Calculated properties

PBEsol at r²SCAN's lattice gives Al on Si's site next to S on O's site in alpha-quartz SiO2 in P3221 (charge +3, C1 symmetry) (remark: the structure may be metastable in r2SCAN) a bond length S-O (the shortest at the defect) of 1.575 Å.